DFT results

crystal & case & functional & remark & infrared intensity gained (per cell, as that of one line of the same height) [km/mol] \\
\hline
Q³ α-cristobalite SiO2(101) surface (4.9 SiOH nm⁻²) & gain peak (mostly the O-H stretch of hydrogen-bonded OH bonded to Si) in the infrared difference spectrum (after less before, reacting groups only, field normal to the surface, 20 cm-1 line width) of the step Ta-O-H* + HfCl4 → Ta-O-HfCl3* + HCl (earlier: TaCl5 binds at O-H and loses Cl as HCl, then H2O replaces the grafted group's Cl with OH, releasing HCl (four times)), computational cell 1.6 nm² in area & r2SCAN+rVV10 & not checked against measurements; the product may have lower forms & 200 \\